[DFT (PBE)] ordered Sn₀.₁Si₀.₉ (space group R3m): lowest zone-center optical phonon frequency (negative if imaginary) = 53.83 cm-1